With PBEsol, we obtain for cubic VNi₅ (F-43m) an average volume per atom of 11 Å^3/atom.
With PBEsol, we obtain for calcite-type InBO₃ (+1% uniaxial strain along [1-100]) a calculated lowest direct bandgap of 3.293 eV.
Calculations on triclinic Li₂HgSnS₂Te₂ (P1) with PBEsol+D3 (remark: doubtful: it includes the strain energy of another functional's geometry) yield a ΔE_f of -0.6 eV atom⁻¹.
Calculations on tetragonal Ta₄N₅ (I4/m) (-3% biaxial strain in the (100) plane, other dimensions held) with PBEsol yield an electronic DOS in a window of about ±0.2 eV centered on the Fermi energy of 0.163 states/eV per atom, an elastic strain energy of 57.96 meV/atom and a half-trace of the in-plane stress tensor (compression negative) of -30.04 GPa.
With rev-vdW-DF2, we obtain for monoclinic TiZr₂S₅Se (Cm) a hole effective mass (harmonic mean over directions) of 0.362 m_0.
With HSE06, we obtain for orthorhombic CaZrO3 (Pnma) (-0.8% uniaxial strain along [010]) a calculated band gap of 5.6 eV.
With r2SCAN, we obtain for hexagonal SrAgPb (P-62m) an electronic DOS in a window of about ±0.2 eV centered on the Fermi energy of 0.416 states/eV per atom, a G_H of 20.35 GPa, a Hill-averaged Young's modulus of 52.47 GPa, a single-crystal elastic constant C11 of 69.53 GPa, a single-crystal elastic constant C12 of 25.51 GPa and a single-crystal elastic constant C13 of 31.68 GPa.
With rMS-RPBEl, we obtain for monoclinic InAl₄BAs₆ (Cm) a hole effective mass (harmonic mean over directions) of 0.203 m_0 and a median ħω of optical transitions of 4.412 eV.